single-layer WSe2 with an amorphous HfO2 overlayer, Hf atom (bonded to 1 H at 1.89 Å and 5 O at 2.04 to 2.12 Å; bonded to the added H; 5.4 Å into the amorphous HfO2 from the interface) at interstitial H (charge -1; 6.6 Å into the amorphous HfO2 from the interface) in a stack by r2SCAN ΔSCF on HSE06+D3(BJ) geometries (remark: atoms' shifts narrowly missed their lab check; one small model of the interface; includes a wider rearrangement of the stack; the frozen core made Hf's shifts 21% too large in test molecules) => Hf 4f binding energy shift with respect to the same atom without the defect -0.77 eV